Calculated properties

r2SCAN predicts that Sr2Mg6Al3 (P-62m) has a mean atomic volume of 27.1 Å³ per atom.

r2SCAN predicts that In4LaBa3 (#123) (remark: metallic, and in good metals electrons carry most of the heat) has a K/μ of 1.69, a speed of sound (longitudinal) of 3.00 km/s, a transverse wave speed c_T of 1.73 km/s, an average sound speed v_avg of 1.92 km/s, a Debye temperature θ_D of 171 K and an amorphous limit of the lattice thermal conductivity of 0.32 W/mK.

r2SCAN predicts that CaNiGe2Si (I4mm) has a 400–700 nm absorption cross section per volume of a sphere in water in the small-particle limit of 12 μm²/μm³ and a 700–1350 nm absorption cross section per volume of a sphere in water in the small-particle limit of 5.6 μm²/μm³.

r2SCAN gives Zr2AsP (P63/mmc) an average QTAIM atomic volume of Zr of 14.0 Å3, an average QTAIM atomic volume of As of 26.4 Å3 and an average QTAIM atomic volume of P of 23.5 Å3.

r2SCAN gives Al9Ni3Zr2 (#15) an average net Bader charge per Zr atom of 1.06 e, an average net Bader charge per Ni atom of -3.25 e and an average net Bader charge per Al atom of 0.85 e.

r2SCAN gives Ag6SeF12 (#148) a G of 9.4 GPa, an E of 26.8 GPa, a Poisson ratio of 0.43, a density of 5.55 g/cm³, an incompressibility K of 60.9 GPa and a Ranganathan–Ostoja-Starzewski anisotropy index of 0.47.

r2SCAN predicts that RuTa (#65) has an imaginary part of the interband dielectric function at 3 eV of 26 and an imaginary part of the interband dielectric function at 5 eV of 15.

r²SCAN+rVV10 gives Bi2Ni3Te2 (#12) an average QTAIM atomic volume of Ni of 12.7 Å3, an average QTAIM atomic volume of Bi of 26.8 Å3 and an average QTAIM atomic volume of Te of 31.1 Å3.